Computed values

formula & space group & method & remark & largest imaginary phonon frequency [cm⁻¹] & phonon cutoff frequency [cm⁻¹] & highest longitudinal-optic mode frequency at the Brillouin zone centre [cm⁻¹] \\
\hline
triclinic Ba₃Bi₂F₁₂ & P1 & r2SCAN & has imaginary modes & -49 & 497 & 497 \\